Simulation summary

[r²SCAN+rVV10] adsorbate-free Co(0001), surface Co atom (bonded to 9 Co, and to 2 C of the adsorbate; 0.1 Å above the adsorbate-free surface's top heavy atom; one of 2 alike) beside intact adsorbed PhSH, adsorption density 1.19 nm⁻² (remark: at best metastable, as a reacted form is lower): lower end of the Co–Co bond-length range = 2.42 Å, longest Co-Co bond distance = 2.58 Å, shortest Co(surface)–C(adsorbate) bond length = 2.03 Å, longest surface–adsorbate Co–C bond = 2.37 Å